{"formula": "Mo3S4Se2", "sg": "Cm, No. 8", "case": "+3% biaxial (001) strain at constant perpendicular cell length", "xc": "OFR2", "remark": "doubtful", "average electron effective mass [mₑ]": 0.66}